Calculated properties

* pristine (110) surface of rutile TiO2, ordered monolayer of the carboxylic acid C5H10O2 (R-COOH → RCOO* + H*, R = butyl, H* on a surface anion): r2SCAN+rVV10 on rev-vdW-DF2 geometries (remark: not checked against measurements; sensitive to the slab's thickness; a small difference, which magnifies errors; at one density or more, not every molecule is bonded to the surface; at one density or more, protons moved, so the layer isn't quite the equation's product) differential reaction energy per molecule from 3.49 to 5.23 molecules/nm² (negative = favorable) -1.0 eV